Simulation summary

## elementary step *CH + *O → *C + *OH over Ru(0001)
RPBE//rev-vdW-DF2 results
activation barrier from reactants adsorbed at infinite separation: 1.91 eV